* Mo/TiC(100) (single adatom, bare surface), without surface reaction: r2SCAN+rVV10 (remark: this method missed its lab check) binding energy relative to the free atom (positive = bound) 3.30 eV
* Mo/InP(110) (single adatom, bare surface), not restricted to non-reactive adsorption: HSE06+D3(BJ)//r2SCAN+rVV10 (remark: the same calculation in r2SCAN+rVV10 missed its lab check; it reacts with the surface, and a lower structure may well be missing) binding energy relative to the free atom (positive = bound) 3.52 eV
* Ti/TiN(111) (single adatom, 1 ML NH adsorbed at next-layer N sites), not restricted to non-reactive adsorption: r2SCAN+rVV10 (remark: this method missed its lab check; it reacts with the surface, and a lower structure may well be missing; an idealized termination) binding energy relative to the free atom (positive = bound) 4.69 eV
* isolated Ag adatom on Ta(110), without surface reaction: RPBE (remark: the same calculation in r2SCAN+rVV10 missed its lab check) binding energy relative to the free atom (positive = bound) 2.59 eV
* single Rh adatom on α-cristobalite SiO2(101) with 4.9 F per nm², without surface reaction: rev-vdW-DF2 (remark: the same calculation in r2SCAN+rVV10 missed its lab check; an atom lies within the surface) binding energy relative to the free atom (positive = bound) 0.99 eV
* a single Au adatom on Si(111), with one H on each top Si atom, including any reaction with the surface: rev-vdW-DF2 (remark: the same calculation in r2SCAN+rVV10 missed its lab check; it reacts with the surface, and a lower structure may well be missing) binding energy relative to the free atom (positive = bound) 0.95 eV
* isolated Bi adatom on Ru(0001), without surface reaction: r2SCAN+rVV10 (remark: this method missed its lab check) binding energy relative to the free atom (positive = bound) 4.30 eV
* isolated Re adatom on W(110), without surface reaction: RPBE (remark: the same calculation in r2SCAN+rVV10 missed its lab check) binding energy relative to the free atom (positive = bound) 6.25 eV
* a single Pt adatom on bare MgO(100), unreacted with the surface: rev-vdW-DF2 (remark: the same calculation in r2SCAN+rVV10 missed its lab check; the program warned about an electronic state) binding energy relative to the free atom (positive = bound) 2.65 eV
* a single Cu adatom on bare hexagonal La2O3(0001), unreacted with the surface: HSE06+D3(BJ)//r2SCAN+rVV10 (remark: the same calculation in r2SCAN+rVV10 missed its lab check) binding energy relative to the free atom (positive = bound) 1.11 eV
* isolated Ni adatom on Co(0001), without surface reaction: RPBE (remark: the same calculation in r2SCAN+rVV10 missed its lab check) binding energy relative to the free atom (positive = bound) 3.28 eV
* single Rh adatom on hydroxylated α-Al2O3(0001), with 15.3 bridging OH per nm², without surface reaction: r2SCAN+rVV10 (remark: this method missed its lab check) binding energy relative to the free atom (positive = bound) 1.11 eV